Calculated properties

Cu2MgSnSTe3 [Cm] by PBEsol -> energy of formation -0.34 eV per atom
Hg2ZnS2Se [I4mm] by LDA -> energy of formation -0.25 eV per atom